Calculated properties

## bare Mo(110) versus amorphous Si3N4 with 4.3 NH2 and 4.3 NH per nm², initial uptake of Mo(C6H6)2 after the inhibitor bis(dimethylamino)dimethylsilane (100 Pa; a full layer wherever it stays), precursor at 10 Pa
transition-state theory on r²SCAN+rVV10 (no better than guessing on published processes) results
remark: this method missed its lab check on sticking probabilities; first steps on ideal surfaces, not a film's selectivity; one patch of a glass that a learned potential made; the limits are for a further step that takes 1 s or no time; the slab has a lower form; this approach missed its lab check on selectivity; uptake on Mo(110) may be too high; uptake on Si3N4 may be too low
lower limit of log10 of the uptake rate on Mo(110) over that on Si3N4 (150 °C): 0.4
lower limit of log10 of the uptake rate on Mo(110) over that on Si3N4 (250 °C): 0.4
lower limit of log10 of the uptake rate on Mo(110) over that on Si3N4 (350 °C): 0.4
upper limit of log10 of the uptake rate on Mo(110) over that on Si3N4 (150 °C): 4.1
upper limit of log10 of the uptake rate on Mo(110) over that on Si3N4 (250 °C): 3.2
upper limit of log10 of the uptake rate on Mo(110) over that on Si3N4 (350 °C): 2.6